Computed values

The reaction aniline → NHPh* + H* (by N-H scission, opening one of the surface's Si-O bonds) on model SiOCH: methylated a-SiO2, 2.8 Si-CH3 nm⁻², 1.4 OH nm⁻² (1.45 nm² cell, gas at 10 Pa) was studied in transition-state theory on r²SCAN+rVV10 (remark: this method missed its lab check on sticking probabilities; one patch of a glass that a learned potential made; the product can fall back, so it assumes a further step that takes 1 s; the slab may have a lower form), where its base-10 logarithm of the per-site net rate in s⁻¹ at 150 °C, assuming no competing reactions equals -8.3, its base-10 logarithm of the per-site net rate in s⁻¹ at 250 °C, assuming no competing reactions equals -9.1, its base-10 logarithm of the per-site net rate in s⁻¹ at 350 °C, assuming no competing reactions equals -9.8 and its base-10 logarithm of the per-site net rate in s⁻¹ at 450 °C, assuming no competing reactions equals -10.3.